Simulation summary

When LiF (100) covered by hexagonal MoS2 (0001) is calculated with r2SCAN+rVV10 with HSE06 band edges, the valence-band edge of the film above that of the substrate is 3.57 eV and the conduction-band edge of the film above that of the substrate is -6.83 eV.

When Bi2Te2S (0001) covered by TlSbTe2 (0001) is calculated with r2SCAN+rVV10 with HSE06 band edges, the valence-band edge of the film above that of the substrate is 1.04 eV and the conduction-band edge of the film above that of the substrate is 0.919 eV.

When LiF (100) covered by LiNbO2 (0001) is calculated with r2SCAN+rVV10 with HSE06 band edges, the valence-band edge of the film above that of the substrate is 6.70 eV and the conduction-band edge of the film above that of the substrate is -2.79 eV.

We ran r2SCAN+rVV10 with HSE06 band edges on InP (100) covered by KSnAs (10-10) and found that its valence-band edge of the film above that of the substrate is 1.38 eV and its conduction-band edge of the film above that of the substrate is 0.860 eV.

When ε-GaSe (0001) covered by SrTe (100) is calculated with r2SCAN+rVV10 with HSE06 band edges, the valence-band edge of the film above that of the substrate is 0.827 eV and the conduction-band edge of the film above that of the substrate is 1.24 eV.

When cubic BN (110) covered by SiC (110) (F-43m) is calculated with r2SCAN+rVV10 with HSE06 band edges, the valence-band edge of the film above that of the substrate is 1.05 eV and the conduction-band edge of the film above that of the substrate is -2.52 eV.

When SrF2 (111) covered by Ag3PSe4 (010) is calculated with r2SCAN+rVV10 with HSE06 band edges, the valence-band edge of the film above that of the substrate is 4.08 eV and the conduction-band edge of the film above that of the substrate is -3.66 eV.

We ran r2SCAN+rVV10 with HSE06 band edges on Cs2HgO2 (110) covered by CuAlS2 (101) and found that its valence-band edge of the film above that of the substrate is 0.0621 eV and its conduction-band edge of the film above that of the substrate is -0.210 eV.